SiO₂ (P1), Al-on-Si substitution (site 2 of 4), substituted fraction x = 1/8
functional: PBEsol
calculated widest band gap in the vicinity of the Fermi level: 5.527 eV
calculated highest occupied to lowest unoccupied eigenvalue gap: 0.027 eV
expt.: undoped SiO2 (amorphous, fused silica): band gap = 8.9 eV

Zn₃SeTe₂ (Cm), Ga-on-Zn substitution (site 5 of 6), 16.7% Ga-doped
functional: PBE
calculated widest band gap in the vicinity of the Fermi level: 0.758 eV
calculated highest occupied to lowest unoccupied eigenvalue gap: 0.000 eV